PBE+D3 run on trigonal Ga2CO(11-20) surface [P3m1, trigonal], 5.0 Å slab (remark: doubtful) finished: density of electronic states g(E) within roughly 0.2 eV on either side of the Fermi level = 0.143 states/eV per atom
LDA run on CoFe, slab model of the (010) surface, ≈10-Å-thick layer, film plane {110} in the underlying cubic frame finished: density of electronic states g(E) within roughly 0.2 eV on either side of the Fermi level = 1.059 states/eV per atom, degree of spin polarisation around E_F = -65.15 %, maximum local spin moment = 2.774 Bohr magnetons
PBEsol run on hexagonal CoAgCu2(11-20) surface [P-6m2, hexagonal], 5.2 Å slab finished: density of electronic states g(E) within roughly 0.2 eV on either side of the Fermi level = 0.767 states/eV per atom, maximum local spin moment = 1.750 Bohr magnetons
PBEsol run on CsCl-type NiMn(110) surface, 8.1 Å slab finished: density of electronic states g(E) within roughly 0.2 eV on either side of the Fermi level = 0.677 states/eV per atom, degree of spin polarisation around E_F = -14.13 %, maximum local spin moment = 3.562 Bohr magnetons